{"formula": "SrCaO2", "sg": "I4_1/amd", "xc": "DD-r2SCANH with spin-orbit coupling", "calculated band gap Eg [eV]": 6.4}
{"formula": "NaSrSe2", "sg": "R-3m", "case": "spin-paired calculation", "xc": "DFT-r2SCAN", "crystallographic density Dx [g/cm³]": 3.93, "cohesive energy per atom [eV atom⁻¹]": 3.41, "D(EF) [per eV per atom]": 1.243}